First-principles data

When Pb2SeS in P4/mmm is calculated with WC (remark: doubtful: it includes the strain energy of another functional's geometry), the ΔH_mix relative to PbSe (Fm-3m) and PbS (Fm-3m) is 13.17 meV per atom.
We ran PBE on zinc-blende CdSe in F-43m (at p = 1.5 GPa) and found that its computed energy band gap is 0.55 eV. Experiment gives CdSe (zincblende, F-43m) at ambient pressure a band gap of 1.7 eV (300 K).
We ran PET-MAD-S 1.6 (machine-learned potential) on Zr3CN2 in P-3m1 and found that its GH is 148.3 GPa, its VRH Young's modulus is 361.9 GPa, its elastic constant C11 is 407.5 GPa, its elastic constant C12 is 111.6 GPa, its elastic constant C13 is 131.1 GPa and its elastic constant C33 is 376.0 GPa.
We ran r2SCAN+D3(BJ) on 2H-SnS2 in P-3m1 (-1% biaxial strain in the (0001) plane) and found that its conduction-band effective mass is 0.42 m_e.
We ran PBEsol on zinc-blende BeS in F-43m and found that its mass per unit volume is 2.405 g/cc, its average distance from each atom to its closest neighbor is 2.096 Å, its a-axis length is 4.841 Å and its average bond length from S to its 4 closest atoms is 2.096 Å. As measured, BeS (F-43m) has a density of 2.36 g/cm³ (ZnS type) and a = 4.863 Å (zinc blende, 298 K, X-ray diffraction).
When TiHfCN in P3m1 is calculated with revTPSS, the N(E) within ~0.2 eV of EF is 0.394 states/eV per atom and the average vF is 4.091 10⁵ m/s.
We ran PBE0@PBE on KLi3Br4 in Pm-3m and found that its computed energy band gap is 6.13 eV.
We ran PBE+SOC on HfTaN2 in P-6m2 (on the lattice of HfMoN2) and found that its N(E) within ~0.2 eV of EF is 0.287 states/eV per atom and its average vF is 5.179 10⁵ m/s.